Calculated properties

crystal	case	theory	remark	ΔE_r (each adsorbed species calculated separately) [eV]
reaction Rh(acac)(cod)* + O* → Rh(cyclo[CH2CH2CHCHCH2CHCHCH])(acac)* + OH* on Rh(211)	acac: acetylacetonate, cod: 1,5-cyclooctadiene	RPBE//rev-vdW-DF2	this method puts whole depositions too far uphill; an adsorbate's ring lies on the surface, and has nearly left its metal	-0.98
H2O* → OH* + H* on Ir(111) already carrying 7.8 × 10¹⁴ CO/cm²	lateral cell area: 1.03 nm²	RPBE//rev-vdW-DF2	not checked against measurements	0.51